First-principles data

crystal, space group, case, method, vacuum work function [eV]
K3Ga2N3, Cmcm, (010) surface, r2SCAN, 2.4
Ti2CBr2(0001), P-3m1, -, r2SCAN+D4, 4.3
ErHg(221), Pm-3m, -, r2SCAN, 3.5
ScMo2B4P, P-6m2, (11-26) surface, r2SCAN, 4.2